- PdFeSb (P4/nmm, tetragonal), up-down-up-down spin configuration: DFT-r2SCAN DOS within ~0.4 eV of EF 0.733 states/eV per atom, largest on-site spin moment 3.021 μB
- NbTaFeO6 (Cm, monoclinic), up-up-down spin configuration: DFT-r2SCAN calculated band gap 0.91 eV
- OsCoBa2O6 (I4/mmm, tetragonal), same cell size and shape as Sr2CoOsO6: DFT-HSE06 net magnetization 0.50 Bohr magnetons per atom
- SnSeTe, sheet, +2% biaxial strain in its plane: rev-vdW-DF2 strain energy 6.267 meV/atom, mean normal membrane stress (tension positive) 2.046 N/m
- NiGe (nickel germanide) (C2/m, monoclinic): optB86b-vdW calculated band gap 0.00 eV
- L12 titanium trialuminide: EAM (force field) (remark: without LO-TO splitting) highest-frequency Γ mode without LO–TO splitting 390 cm⁻¹
- CrMnWReTa4 (Pmm2, orthorhombic): DFT-r2SCAN atomic volume 15.5 Å³/atom
- C2GeSi (R3m, rhombohedral): DFT-r2SCAN DOS within ~0.2 eV of EF 0.194 states/eV per atom
- SnZnS (Cmcm, orthorhombic), under an applied pressure of 1 GPa: r2SCAN+rVV10 atomic volume 21.1 Å³/atom
- GaMg2 (P-62c, hexagonal), under an applied pressure of 8 GPa: AM05 DOS within ~0.4 eV of EF 0.310 states/eV per atom
- ZnSnSb2 (I-42d), +0.8% uniaxial strain along [110]: DFT-r2SCAN lattice parameter along the a axis 6.336 angstrom, cell parameter along the c axis 12.62 angstrom, mass density 5.605 g cm⁻³, nearest-neighbor distance averaged over all atoms 2.693 angstrom, minimum first-shell coordination distance d_min of Zn 2.646 angstrom, maximum distance from Zn to its first-shell neighbors 2.653 angstrom [experiment: unstrained ZnSnSb2 (chalcopyrite, I-42d): a = 6.273, c = 12.546 Å (298 K), density 5.752 g/cm³ (X-ray)]
- NbBaO3 (Pm-3m, cubic), under an applied pressure of 12 GPa: DFT-PBEsol Poisson's ratio (Voigt–Reuss–Hill average) 0.292, aggregate compressional wave velocity VP 7.373 km s⁻¹, isotropic aggregate VS 3.995 km s⁻¹, θD from the mean sound velocity 568.0 K
- ErAsO4 (I41/a, tetragonal), same cell size and shape as GdAsO4: DFT-HSE06 calculated band gap 5.53 eV
- Hg2Zn3SSe4 (R3m): Stillinger-Weber (force field) compression modulus 64 GPa
- C30H20OS (P-1, triclinic): DFT (LDA) (remark: doubtful: it includes the strain energy of another functional's geometry) formation energy per atom 0.00 eV per atom
- Mg2Na2AsP (P-4m2, tetragonal): DFT-r2SCAN hole effective mass (harmonic mean over directions) 0.373 m0